1. AgHg2Te2I [Cm, no. 8]: HSE06+D3 V/N 33.8 Å^3/atom